First-principles data

strontium magnesium iridium antimonide (Sr<sub>2</sub>MgIr<sub>3</sub>Sb<sub>4</sub>) [P-4m2], neutral V<sub>Sr</sub>, 30-atom cell, chemical potentials of the pure elements; HSE06 (remark: doubtful: it includes the strain energy of another functional's geometry); formation energy 3.92 eV
CsCd<sub>4</sub>PAs<sub>2</sub> [P4/mmm]; SevenNet-l3i5 (machine-learned potential); volume 27.9 Å³/atom
lanthanum yttrium scandium oxide (LaY<sub>2</sub>ScO<sub>6</sub>) [Cm], (010) surface, 3.7 Å thick; PBEsol; electron affinity 1.51 eV
dicopper tin trisulfide [Cmc2<sub>1</sub>]; PET-MAD-S 1.6 (machine-learned potential); lowest optical phonon at the zone centre (negative if imaginary) 53.49 cm⁻¹
Mn3Cr3Fe5Si5 [R3m]; PBEsol+DMFT; calculated band gap 0.00 eV
strontium zinc fluoride (SrZn<sub>2</sub>F<sub>6</sub>) [C2/m], neutral V<sub>Zn</sub>, 36-atom supercell; vdW-DF-C09; calculated widest gap near the Fermi level 5.122 eV; calculated gap between filled and empty levels 0.000 eV
potassium strontium tin bromide (K<sub>2</sub>SrSnBr<sub>6</sub>) [R3]; DSH; calculated widest gap near the Fermi level 5.476 eV; calculated gap between filled and empty levels 5.476 eV
Hg<sub>6</sub>S<sub>2</sub>Se<sub>3</sub>Te [P-4m2], neutral V<sub>S</sub>, 24-atom supercell; PBE0; calculated widest gap near the Fermi level 1.407 eV; calculated gap between filled and empty levels 1.407 eV
K<sub>5</sub>H<sub>4</sub>F [Immm]; HSE06; lattice constant a 3.954 Å; lattice constant b 5.592 Å; lattice constant c 19.82 Å
Ca2Cu4GaSi3 [P-4m2], neutral Ca-on-Cu antisite (site 1 of 3), 30-atom cell, from the pure elements; r2SCAN+SOC (remark: doubtful); formation energy 2.08 eV
CaNbIr<sub>2</sub>Al intermetallic [F222]; PBEsol; volume 18.9 Å³/atom
InSbS [Cm]; HSE06+D3; calculated smallest direct gap 1.609 eV; hole mass (harmonic mean over directions) 0.520 m_e
Cs4AuBr3 [Cmmm], Te substituting for Br (site 1 of 2), 1 in 12; HSE06 (remark: doubtful: two programs disagree under PBEsol); largest spin moment on one atom 0.805 μB
barium vanadium tin fluoride (BaVSnF<sub>6</sub>) [P1], neutral v<sub>F</sub> (site 6 of 6), 27-atom supercell; HISS; calculated gap between filled and empty levels 0.826 eV; net spin moment of the cell 10 μB; largest spin moment on one atom 2.316 μB
Ta3V2N5 [P-6m2], neutral N vacancy (site 3 of 3), 40-atom cell; r2SCAN+SOC; density of states within about 0.4 eV of the Fermi level 0.171 states/eV per atom
Ru3Pt4NiAl4 [Cm], Au substituting for Pt (next to 3 Al and 5 Ru), 1 in 12; LDA; density of states within about 0.4 eV of the Fermi level 0.723 states/eV per atom